DFT results

β-Si3N4(0001) with 6.0 NH2 and 6.0 NH per nm², etch step (*N)SiF3 + HF(g) + HF(g) → *NH + HF(g) + SiF4(g) (HF breaking the last Si-N back bond, with a second HF as the proton's relay; once the site has reacted with 2 HF; the site also has a dative bond), 1.50 nm² cell by r²SCAN+rVV10 (remark: the reference surface relaxed to a lower form) -> zero-point correction to the reaction energy (from the separated reactants to the separated products) 0.09 eV
hexagonal La2O3 (P-3m1), Ni on La's site, net spin 2 μB at charge -1 and 1 μB at charge -2, in a metastable form at charge -1 by DD-r²SCAN (remark: it has rearranged away from the named sites; such barriers missed their lab check, and real ones can be far lower) -> classical capture barrier from the configuration-coordinate curves (electron capture at charge -1) 0.11 eV, Marcus capture barrier (electron capture at charge -1) 0.12 eV
monoclinic zirconia (P21/c, No. 14), Cl substitutional on O neighboring a Nb substitutional on Zr, charge -1, spin 1/2, on the O site with 3 Zr at a mean 2.09 Å, about C1 symmetry, nucleus: Zr with 7 O at 2.06 to 2.30 Å, 3.4 Å from the atom with the most spin by PBEsol on HSE06 geometries (remark: hardly checked against measurements for such a metal; the isotropic part lacks core polarization) -> axial ⁹¹Zr hyperfine coupling b (A∥ = a + 2b) 0.58 MHz
MoBr4* → MoBr3* + Br* elementary reaction on Si-terminated Mo3Si ((110) facet) with an Br precoverage of 7.4 per nm², A = 1.35 nm² by harmonic transition-state theory on RPBE//rev-vdW-DF2 (remark: may be too fast, as any rise to the separated fragments isn't counted) -> log10 of the reaction probability per collision from the gas (300 °C, if the layer doesn't block it) -51.3
surface-fluorinated bixbyite In2O3(111), 3.4 bridging F nm⁻², recoil ejection of O from the surface, kick 25° from the outward normal at a random open azimuth to the O atom with 3 O-In bonds to the surface, 0.63 Å below the highest atom, 1.78 nm² cell at 0 K by RPBE on r²SCAN geometries (remark: not checked against measurements) -> frozen-atom removal energy (to take neutral O far away with every atom frozen) 5.55 eV
one Nb atom on free-standing monolayer 1T-PtS2 with two S vacancies, one in each face and as close as they can be by RPBE on r²SCAN+rVV10 geometries (remark: the same calculation in r2SCAN+rVV10 missed its lab check; may not be converged; the empty opening is metastable) -> energy relative to the free atom (at the transition state for passing through) -4.59 eV
amorphous In-Ga oxide (In:Ga = 1:5), In atom (neighbours O at 2.12, 2.15, 2.16, 2.20, 2.22 and 2.26 Å; nearest metal Ga at 3.09 Å; 4.85 Å from the defect) at an O vacancy holding one H (charge 0; as H on metal; the missing O was bonded to 1 In and 2 Ga; nearest metals Ga at 1.9 Å, In at 2.2 Å, Ga at 2.3 Å, Ga at 3.1 Å and Ga at 3.5 Å) by LAK on r²SCAN geometries (remark: a learned potential made the glass; this form is never the stable one in HSE06) -> net s spin on the atom (in its PAW sphere) 0.003 electrons, net p spin on the atom (in its PAW sphere) 0.002 electrons, net d spin on the atom (in its PAW sphere) 0.001 electrons
interstitial O in amorphous In-Ga oxide (In:Ga = 1:1), at a site where it rests at charge 0 as a peroxide ion, with O bonded to Ga at 1.89 Å, In at 2.21 Å, and O bonded to In at 2.15 Å, Ga at 2.27 Å, In at 2.37 Å, Fermi level at the conduction band minimum, against ½O2 by DD-PBE0 (remark: a learned potential made the glass; not checked against measurements, and a related check on crystals missed; one site in one model) -> formation energy (charge -2) -1.82 eV
amorphous oxide of In and Zn in the atomic ratio 1:2, In atom (with a share of the trapped electrons; neighbours O at 2.18, 2.19, 2.20 and 2.46 Å; nearest metal Zn at 2.54 Å; 3.93 Å from the defect) at interstitial H (charge -1; as a hydroxyl; nearest metals Zn at 2.3 Å, Zn at 2.5 Å, In at 2.6 Å, In at 2.6 Å and In at 2.8 Å) by HSE06 on r²SCAN geometries (remark: such values missed their lab check, which had only other elements; a learned potential made the glass; it may ionize in a larger cell; metals trap two of the electrons, and in HSE06 such forms are almost never as stable as charge +1; includes a lasting rearrangement of the glass) -> quadrupole coupling C_Q of ¹¹⁵In -286 MHz, field-gradient asymmetry η 0.21
gas-phase formation of HfBrCl3 and BBr2Cl from HfCl4 and BBr3 via ligand exchange by r²SCAN-D4//ωB97X-D3(BJ) (remark: not checked against measurements) -> transition-state enthalpy at 298 K (relative to the separated reactants, singlet path, step 1 of 2) 13.4 kJ/mol
Cu (copper) (Fm-3m, No. 225), solute element Sb at the (111)-oriented free surface, Sb adatom at an hcp hollow site on the terrace, unreconstructed vicinal (557) surface, A-type steps, terrace width 12.4 Å, one Sb per 7.6 Å of step length by DFT (PBEsol) -> height above the unrelaxed terrace 1.95 Å, shortest Sb-Cu distance 2.50 Å
adsorbed Ni adatom on a free-standing single puckered layer of GeSe by r²SCAN+rVV10 (remark: an unsure charge correction; such values missed their lab check) -> transition level above valence band (-1/-2) 1.42 eV, transition level below conduction band (-1/-2) 0.18 eV, transition level relative to the vacuum level (-1/-2) -3.56 eV
Lu-doped wurtzite GaN with Lu on 33.3% of cation sites, (0001) film under -3% biaxial strain, one quasirandom Ga32Lu16N48 supercell, lowest of the unconstrained polarization-reversal paths found, 48 f.u. reversed by r²SCAN+rVV10 (remark: not checked against measurements) -> switching barrier 80.8 meV per formula unit
wurtzite gallium nitride, Ir substitutional on Ga, charge -1, spin 3/2, about C3v symmetry, nucleus: Ir with 4 N at 2.11 to 2.14 Å, part of the defect and with the most spin by PBEsol on HSE06 geometries -> net spin on the atom (in its Voronoi cell) 1.776 electrons
reaction Ni(iPr-amd)2* → Ni(CH3CH(CH3)NC(CH2)NCH(CH3)CH3)(iPr-amd)* + H* on Ni/Si-terminated NiSi(111) precovered with 1.3 N(CH3)2 per nm², 1.54 nm² cell, iPr-amd: N,N'-diisopropylacetamidinate by rev-vdW-DF2 (remark: this method missed its lab check on clean surfaces' barriers) -> energy of the transition state relative to the gas-phase reactant -1.79 eV, energy of the transition state less that on the clean surface, both relative to the gas 0.62 eV
diamond cubic silicon, substitutional B atom neighboring a substitutional Te atom, charge 0, spin 1/2, about Cs symmetry, nucleus: B with 3 Si at 2.07 Å and 1 Te at 2.40 Å, part of the defect, 4.24 Å from the atom with the most spin by r²SCAN on HSE06 geometries (remark: the cell is far too small for this state; sensitive to the k-mesh) -> quadrupole coupling eQVzz/h of ¹¹B 2.42 MHz, net spin on the atom (in its Voronoi cell) 0.050 electrons